{"formula": "wz-CoO(0001) with 5.7 bridging OH nm⁻², as a model of the native oxide on cobalt", "case": "reaction MoOF4 → MoOF3* + F*, 1.40 nm² cell, gas at 10 Pa", "xc": "transition-state theory on rev-vdW-DF2//r2SCAN+rVV10", "remark": "this method missed its lab check on sticking probabilities; a higher saddle may lie on the way; other bonds change too; this method nearly closes the oxide's gap", "log10 of the reverse rate constant in s⁻¹ (250 °C)": 7.6}
{"formula": "Pb_S point defect in suspended monolayer 2H-WS2", "xc": "hybrid DFT (HSE06)", "remark": "such sites, shapes and spins missed their lab check", "net spin moment (charge -2) [μB]": 0.0, "distance from the Pb atom to its nearest neighbour, W (charge -2) [Å]": 2.93, "Bader charge of the Pb atom (charge -2) [e]": 0.25}
{"formula": "bare m-WO3(001) surface", "case": "ordered monolayer of the alcohol C10H5F17O (R-OH → RO* + H*, R = 1H,1H,2H,2H-perfluorodecyl, H* on a surface anion), 3.69 molecules per nm², 2 per cell", "xc": "r2SCAN+rVV10 on rev-vdW-DF2 geometries", "remark": "this kind of calculation missed its lab check; such changes were mostly too negative; protons moved, so the layer isn't quite the equation's product", "change in work function on coating (the step in the vacuum level, with no band bending) [eV]": -0.39}
{"formula": "*Si2H6 + *I → *SiH3SiH2 + *HI over Si-terminated TiSi(210) (cell axes b < c < a)", "xc": "harmonic transition-state theory on r2SCAN+rVV10//rev-vdW-DF2", "remark": "the same calculation in rev-vdW-DF2 missed its lab check on barriers; an adsorbate has partly split; the barrier may be far too high, as the path may not begin at the reactant's lowest pose; only an estimate, as no saddle converged", "log10 of the forward rate constant in s⁻¹ (200 °C, per site at unit coverages)": -7.7, "log10 of the forward rate constant in s⁻¹ (300 °C, per site at unit coverages)": -3.8, "log10 of the forward rate constant in s⁻¹ (400 °C, per site at unit coverages)": -1.1}
{"formula": "low-density amorphous InGaZnO4 (5.53 g/cm³)", "case": "O atom (bonded to 1 In, 1 Ga and 2 Zn; 2.51 Å from the defect) at an O vacancy holding one H (charge +1; as H on metal; the missing O was bonded to 2 In, 1 Ga and 1 Zn; nearest metals Ga at 1.7 Å, Zn at 2.0 Å, In at 2.6 Å, In at 2.9 Å and Ga at 3.2 Å)", "xc": "HSE06 on r2SCAN geometries", "remark": "such values missed their lab check; a learned potential made the glass", "quadrupole coupling C_Q of ¹⁷O [MHz]": -3.41}
{"formula": "Si(111), with one Cl on each top Si atom", "case": "removal of one surface atom as SiCl(g), 1.15 nm² cell", "xc": "HSE06//r2SCAN+rVV10", "remark": "not checked against measurements; an upper bound", "removal energy (at the easiest site found, with any ligands taken from the surface) [eV]": 6.05}
{"formula": "rutile TiO2/GeO2 (100) superlattice", "case": "7 and 1 cation planes in turn, stress-free, space group P2/m, the ideal rutile cell's axes, single domain at 0 K and fixed strain", "xc": "DFT (PBEsol)", "remark": "the same calculation in r2SCAN+rVV10 missed its lab check; undoped rutile TiO2 comes out much too soft", "lowest principal static permittivity": 91.3, "middle principal static permittivity": 153, "highest principal static permittivity": 700}
{"formula": "amorphous oxide of Ga and Zn in the atomic ratio 2:1", "case": "O atom (bonded to 3 Ga; 2.64 Å from the defect) at an O vacancy holding one H (charge +1; as H on metal; the missing O was bonded to 3 Ga; nearest metals Ga at 1.8 Å, Ga at 2.0 Å, Ga at 2.3 Å, Ga at 3.3 Å and Zn at 3.4 Å)", "xc": "DFT (r2SCAN)", "remark": "not checked against measurements; a learned potential made the glass; without the cell's charged background, about 0.2 eV higher per unit of positive charge; with the core hole its sign may differ", "initial-state O 1s binding-energy shift (relative to its element's mean in the defect-free film) [eV]": 0.35, "initial-state O 1s binding-energy shift (relative to the same atom without the defect) [eV]": 0.38}
{"formula": "surface reaction Al(CH3)2ClF_ads → Al(CH3)ClF_ads + CH3_ads on Al3Ti(110), Al termination", "xc": "optB88-vdW//rev-vdW-DF2", "remark": "the same calculation in rev-vdW-DF2 missed its lab check", "activation barrier from the adsorbed reactant [eV]": 0.95}
{"formula": "reaction NH* + O* → OH* + N* on Si-terminated CoSi2(111) precovered with 16.1 Si per nm²", "case": "1.12 nm² cell", "xc": "harmonic transition-state theory on RPBE//rev-vdW-DF2", "log10 of the forward rate constant in s⁻¹ (200 °C, per site at unit coverages)": 10.7, "log10 of the forward rate constant in s⁻¹ (300 °C, per site at unit coverages)": 11.1, "log10 of the forward rate constant in s⁻¹ (400 °C, per site at unit coverages)": 11.3}
{"formula": "amorphous In-Ga-Zn oxide (In:Ga:Zn = 5:1:3)", "case": "O atom (neighbours Zn at 2.07 Å (which has 4 O), In at 2.13 Å (5 O), In at 2.17 Å (6 O), In at 2.18 Å (6 O)), defect-free, quenched sample 4, 1 eV broadening, energy scale calibrated to ZnO's measured peak", "xc": "LAK with a full core hole on r2SCAN geometries", "remark": "not checked against measurements; a learned potential made the glass", "peak cross-section of the O K-edge absorption (1st of 2 peaks) [Mb]": 0.92, "peak cross-section of the O K-edge absorption (2nd of 2 peaks) [Mb]": 0.68}
{"formula": "C adlayer on the Si-terminated Mo3Si(110) surface", "case": "1.35 nm² cell", "xc": "rev-vdW-DF2", "remark": "not checked against measurements", "mean formation energy per adsorbate (0.7 per nm², against CH4(g) and H2(g)) [eV]": 2.40}